Calculated properties

Calculations on ScNO4 in I41/amd with DFT-PBEsol yield a bulk modulus of 133 GPa.
Calculations on BaScBO3F2 in P-62c with SevenNet-0 (machine-learned potential) yield a bulk modulus of 55 GPa.
With DFT-PBEsol, we obtain for monoclinic Ga2InN4Y in No. 10 a bulk modulus of 158 GPa.
Calculations on 2H-tungsten ditelluride with optB88-vdW yield a bulk modulus of 37 GPa.
Calculations on ThAl2 in P6/mmm with MACE-MPA-0 (machine-learned potential) yield a bulk modulus of 88 GPa.
Calculations on hexagonal AlAsBN in No. 187 with PET-OMAD-S+D3(BJ) (machine-learned potential) yield a bulk modulus of 85 GPa.
With PET-OMat-S (machine-learned potential), we obtain for trigonal AlNPSb in No. 156 a bulk modulus of 74 GPa.
Calculations on cubic strontium plumbate (SrPbO3) in No. 221 with AM05 yield a bulk modulus of 118 GPa.
Calculations on trigonal MnTe2Zn in No. 164 with MACE-MPA-0 (machine-learned potential) yield a bulk modulus of 48 GPa.
With DFT (r2SCAN), we obtain for YNbO4 in P2/c a bulk modulus of 162 GPa.
Calculations on trigonal CuNiRh in No. 156 with SevenNet-0 (machine-learned potential) yield a bulk modulus of 196 GPa.
With DFT (r2SCAN), we obtain for tetragonal Al2LaO6Y in No. 123 a bulk modulus of 216 GPa.